First-principles data

crystal & system & theory & remark & removal energy (at the easiest site found, with any ligands taken from the surface) [eV] \\
\hline
monolayer H-terminated Si(111) (one H per top Si atom) after adsorbing 0.9 HF molecules per nm² & removal of one surface atom as SiF(g), cell area 1.15 nm² & RPBE//r2SCAN+rVV10 & not checked against measurements; a rebuilt layer, which a real surface needn't reach; an upper bound & 5.40 \\